an isolated pair of neutral Nb and Re atoms, lowest electronic state found, classical scattering by the repulsive part of the potential, by centre-of-mass energy; scalar-relativistic PBE0 (remark: not checked against measurements); diffusion cross-section Q⁽¹⁾ at E = 100 eV 4.65 Å²; diffusion cross-section Q⁽¹⁾ at E = 300 eV 3.20 Å²; diffusion cross-section Q⁽¹⁾ at E = 1000 eV 1.91 Å²; diffusion cross-section Q⁽¹⁾ at E = 3000 eV 1.07 Å²
neutral Ti atom interacting with a neutral I atom in vacuum, lowest electronic state found, classical scattering by the repulsive part of the potential, by centre-of-mass energy; scalar-relativistic CCSD(T) (remark: not checked against measurements; less sure, as one determinant describes the pair poorly); diffusion cross-section Q⁽¹⁾ at E = 100 eV 4.88 Å²; diffusion cross-section Q⁽¹⁾ at E = 300 eV 2.95 Å²; diffusion cross-section Q⁽¹⁾ at E = 1000 eV 1.49 Å²; diffusion cross-section Q⁽¹⁾ at E = 3000 eV 0.758 Å²
an isolated pair of neutral P and Ba atoms, lowest electronic state found, classical scattering by the repulsive part of the potential, by centre-of-mass energy; scalar-relativistic PBE0 (remark: not checked against measurements); diffusion cross-section Q⁽¹⁾ at E = 100 eV 4.71 Å²; diffusion cross-section Q⁽¹⁾ at E = 300 eV 2.75 Å²; diffusion cross-section Q⁽¹⁾ at E = 1000 eV 1.33 Å²; diffusion cross-section Q⁽¹⁾ at E = 3000 eV 0.634 Å²
neutral H atom interacting with a neutral Pt atom in vacuum, lowest electronic state found, classical scattering by the repulsive part of the potential, by centre-of-mass energy; scalar-relativistic LDA (remark: not checked against measurements); diffusion cross-section Q⁽¹⁾ at E = 100 eV 1.16 Å²; diffusion cross-section Q⁽¹⁾ at E = 300 eV 0.592 Å²; diffusion cross-section Q⁽¹⁾ at E = 1000 eV 0.233 Å²; diffusion cross-section Q⁽¹⁾ at E = 3000 eV 0.0860 Å²
neutral Kr atom interacting with a neutral Te atom in vacuum, lowest electronic state found, classical scattering by the repulsive part of the potential, by centre-of-mass energy; scalar-relativistic CCSD(T) (remark: not checked against measurements); diffusion cross-section Q⁽¹⁾ at E = 100 eV 5.48 Å²; diffusion cross-section Q⁽¹⁾ at E = 300 eV 3.35 Å²; diffusion cross-section Q⁽¹⁾ at E = 1000 eV 1.83 Å²; diffusion cross-section Q⁽¹⁾ at E = 3000 eV 0.956 Å²
neutral Ar atom interacting with a neutral Tc atom in vacuum, lowest electronic state found, classical scattering by the repulsive part of the potential, by centre-of-mass energy; scalar-relativistic Hartree-Fock (remark: not checked against measurements); diffusion cross-section Q⁽¹⁾ at E = 100 eV 4.12 Å²; diffusion cross-section Q⁽¹⁾ at E = 300 eV 2.45 Å²; diffusion cross-section Q⁽¹⁾ at E = 1000 eV 1.27 Å²; diffusion cross-section Q⁽¹⁾ at E = 3000 eV 0.614 Å²
neutral B atom interacting with a neutral Pb atom in vacuum, lowest electronic state found, classical scattering by the repulsive part of the potential, by centre-of-mass energy; scalar-relativistic PBE0 (remark: not checked against measurements); diffusion cross-section Q⁽¹⁾ at E = 100 eV 2.88 Å²; diffusion cross-section Q⁽¹⁾ at E = 300 eV 1.66 Å²; diffusion cross-section Q⁽¹⁾ at E = 1000 eV 0.800 Å²; diffusion cross-section Q⁽¹⁾ at E = 3000 eV 0.360 Å²
neutral Mg atom interacting with a neutral Ar atom in vacuum, lowest electronic state found, classical scattering by the repulsive part of the potential, by centre-of-mass energy; scalar-relativistic Hartree-Fock (remark: not checked against measurements); diffusion cross-section Q⁽¹⁾ at E = 100 eV 3.15 Å²; diffusion cross-section Q⁽¹⁾ at E = 300 eV 1.58 Å²; diffusion cross-section Q⁽¹⁾ at E = 1000 eV 0.709 Å²; diffusion cross-section Q⁽¹⁾ at E = 3000 eV 0.288 Å²
neutral Ne atom interacting with a neutral Mg atom in vacuum, lowest electronic state found, classical scattering by the repulsive part of the potential, by centre-of-mass energy; scalar-relativistic ωB97M-V (remark: not checked against measurements); diffusion cross-section Q⁽¹⁾ at E = 100 eV 2.27 Å²; diffusion cross-section Q⁽¹⁾ at E = 300 eV 1.16 Å²; diffusion cross-section Q⁽¹⁾ at E = 1000 eV 0.465 Å²; diffusion cross-section Q⁽¹⁾ at E = 3000 eV 0.185 Å²
neutral Li atom interacting with a neutral Sb atom in vacuum, lowest electronic state found, classical scattering by the repulsive part of the potential, by centre-of-mass energy; scalar-relativistic Hartree-Fock (remark: not checked against measurements); diffusion cross-section Q⁽¹⁾ at E = 100 eV 2.27 Å²; diffusion cross-section Q⁽¹⁾ at E = 300 eV 1.19 Å²; diffusion cross-section Q⁽¹⁾ at E = 1000 eV 0.492 Å²; diffusion cross-section Q⁽¹⁾ at E = 3000 eV 0.197 Å²
neutral Nb atom interacting with a neutral Mo atom in vacuum, lowest electronic state found, classical scattering by the repulsive part of the potential, by centre-of-mass energy; scalar-relativistic r2SCAN (remark: not checked against measurements); diffusion cross-section Q⁽¹⁾ at E = 100 eV 4.37 Å²; diffusion cross-section Q⁽¹⁾ at E = 300 eV 2.97 Å²; diffusion cross-section Q⁽¹⁾ at E = 1000 eV 1.72 Å²; diffusion cross-section Q⁽¹⁾ at E = 3000 eV 0.904 Å²
neutral Mo atom interacting with a neutral Cd atom in vacuum, lowest electronic state found, classical scattering by the repulsive part of the potential, by centre-of-mass energy; scalar-relativistic LDA (remark: not checked against measurements); diffusion cross-section Q⁽¹⁾ at E = 100 eV 5.04 Å²; diffusion cross-section Q⁽¹⁾ at E = 300 eV 3.18 Å²; diffusion cross-section Q⁽¹⁾ at E = 1000 eV 1.82 Å²; diffusion cross-section Q⁽¹⁾ at E = 3000 eV 0.992 Å²
an isolated pair of neutral Pd and W atoms, lowest electronic state found, classical scattering by the repulsive part of the potential, by centre-of-mass energy; scalar-relativistic LDA (remark: not checked against measurements); diffusion cross-section Q⁽¹⁾ at E = 100 eV 4.85 Å²; diffusion cross-section Q⁽¹⁾ at E = 300 eV 3.28 Å²; diffusion cross-section Q⁽¹⁾ at E = 1000 eV 1.96 Å²; diffusion cross-section Q⁽¹⁾ at E = 3000 eV 1.12 Å²
neutral Sn atom interacting with a neutral Xe atom in vacuum, lowest electronic state found, classical scattering by the repulsive part of the potential, by centre-of-mass energy; scalar-relativistic PBE0 (remark: not checked against measurements); diffusion cross-section Q⁽¹⁾ at E = 100 eV 6.05 Å²; diffusion cross-section Q⁽¹⁾ at E = 300 eV 3.78 Å²; diffusion cross-section Q⁽¹⁾ at E = 1000 eV 2.13 Å²; diffusion cross-section Q⁽¹⁾ at E = 3000 eV 1.13 Å²
an isolated pair of neutral B and Ca atoms, lowest electronic state found, classical scattering by the repulsive part of the potential, by centre-of-mass energy; scalar-relativistic MP2 (remark: not checked against measurements); diffusion cross-section Q⁽¹⁾ at E = 100 eV 2.01 Å²; diffusion cross-section Q⁽¹⁾ at E = 300 eV 1.05 Å²; diffusion cross-section Q⁽¹⁾ at E = 1000 eV 0.410 Å²; diffusion cross-section Q⁽¹⁾ at E = 3000 eV 0.155 Å²
an isolated pair of neutral Mn and Ba atoms, lowest electronic state found, classical scattering by the repulsive part of the potential, by centre-of-mass energy; scalar-relativistic r2SCAN (remark: not checked against measurements); diffusion cross-section Q⁽¹⁾ at E = 100 eV 4.30 Å²; diffusion cross-section Q⁽¹⁾ at E = 300 eV 2.73 Å²; diffusion cross-section Q⁽¹⁾ at E = 1000 eV 1.50 Å²; diffusion cross-section Q⁽¹⁾ at E = 3000 eV 0.793 Å²